Calculated properties

| Formula | Symmetry | System | Theory | Remark | Mean electron effective mass [m_e] | experiment |
|---|---|---|---|---|---|---|
| barium hydride iodide | No. 129 | - | PBE | - | 0.46 | - |
| bismuth indate | No. 155 | - | PBEsol | - | 0.46 | - |
| orthorhombic magnesium silicon nitride | - | under biaxial strain of +1% in the (010) plane | PBEsol | - | 0.35 | - |
| 21R-silicon carbide | - | [0001], [11̄00] shear strain component = +6.75% | GFN1-xTB (tight binding) | doubtful | 0.63 | unstrained SiC (phase not stated): electron mass = 0.6 m_e |
| Si₂COS | No. 9 | - | WC | - | 0.62 | - |
| GaAl₂P₃ | No. 156 | - | PBEsol | - | 0.33 | - |
| CdZnGe4O10 | Amm2 | -2.4% biaxial strain in the (001) plane, other dimensions held | PBEsol | - | 0.24 | - |
| strontium hafnate | No. 194 | in the unit cell of SrTiO₃ | AM05 | - | 0.48 | - |